Within ωB97M-V//ωB97X-D3(BJ), gaseous TaI4 (name: tantalum tetraiodide) is found to have a Ta 5d share of the orbital emptied by vertical ionization of 64 %, a I 5p share of the orbital emptied by vertical ionization of 31 %, a share of the orbital emptied by vertical ionization that lies outside the free atoms' occupied shells of 4 % and a root-mean-square radius of the orbital emptied by vertical ionization of 2.0 Å.